DFT results

[ωB97X-D3(BJ)] gaseous GeMe(NH2), name: amido(methyl)germanium: internuclear separation R(Ge–C) = 1.995 angstrom, internuclear separation R(Ge–N) = 1.818 angstrom, C–Ge–N angle = 96 degrees
[ωB97X-D3(BJ)] gaseous Ge(iPr)Cl3⁻, doublet, anion of: trichloro(isopropyl)germane: germanium–carbon distance (centre to ligand) = 1.988 angstrom, smallest germanium–chlorine internuclear separation (central atom to ligand) = 2.233 angstrom, maximum Ge–Cl distance (central atom to ligand) = 2.393 angstrom, narrowest C–Ge–Cl angle = 95 degrees, θ_max(C–Ge–Cl) = 102 degrees, narrowest Cl–Ge–Cl angle = 101 degrees